DFT results

r2SCAN molecular dynamics predicts that a recoil event initiated on the molybdenum sublattice of molybdenum disulfide (2H polytype, bonded to 6 S, 150-atom cell at 0 K, at r2SCAN+rVV10's lattice, kicked about 3° off the line of one of its bonds, towards that neighbour, 3° from pointing at a bonded neighbour, 130° from the c axis, on a line that passes 0.1 Å from the S atom 2.4 Å ahead, one trajectory after a recoil of 17.2 eV) has a time to peak potential energy of 135.7 fs, a displacement of the primary knock-on atom from its lattice site at maximum potential energy of 2.41 Å, a d_min(Mo–Mo) reached in the cell of 2.43 Å, a minimum Mo–S pair separation r_min attained in the simulation box of 1.81 Å and a d_min(S–S) reached in the cell of 1.78 Å.

r2SCAN + T-matrix and Boltzmann transport gives H on the Sb site in gallium antimonide-I (q = -2, H relaxed off-site to a vacancy–interstitial-like geometry, no electron–phonon scattering, defect density 1e20 cm⁻³, T = 300 K, relaxation time approximation) (remark: this method missed its lab check on dopants that give free carriers; the defect's scattering is probably a little low; rough, as an atom is too loosely held to be harmonic) a frequency at which the cumulative κL reaches 50% of its total of 0.76 THz and a Λph at 50% cumulative κph of 230 nm.